A Ga atom (bonded to 4 O at 1.81 to 1.94 Å) (the higher in coupling of 2 such) in InGaZnO4 (amorphous, low density, 4.75 g/cm³) (pristine structure from quench run 1) was studied in r2SCAN (remark: such values missed their lab check; a learned potential made the glass), where its ⁷¹Ga QCC (C_Q) equals 24.8 MHz and its EFG tensor asymmetry equals 0.57. Within HSE06 on r²SCAN geometries, a Ga atom (bonded to 5 O; 2.52 Å from the defect) at an O vacancy holding two H (charge +2; as one H on metal and a hydroxyl; the missing O was bonded to 3 Ga; nearest metals Ga at 1.8 Å, Ga at 1.9 Å, Ga at 2.2 Å, Ga at 2.8 Å and Ga at 2.9 Å) in amorphous form of Ga2O3 (remark: such values missed their lab check; a learned potential made the glass) is found to have a ⁷¹Ga QCC (C_Q) of 10.8 MHz. A Ga atom (neighbours O at 1.82, 1.82 and 1.83 Å; H at 1.69 Å; nearest metal Zn at 2.97 Å; 1.69 Å from the defect) at an O vacancy holding one H (charge +1; as H on metal; the missing O was bonded to 2 In, 1 Ga and 1 Zn; nearest metals Ga at 1.7 Å, In at 2.1 Å, In at 2.6 Å, Zn at 2.6 Å and Ga at 3.7 Å) in amorphous 1:3:2 indium-gallium-zinc oxide was studied in r2SCAN (remark: such values missed their lab check; a learned potential made the glass), where its ⁷¹Ga QCC (C_Q) equals 17.8 MHz and its EFG tensor asymmetry equals 0.29.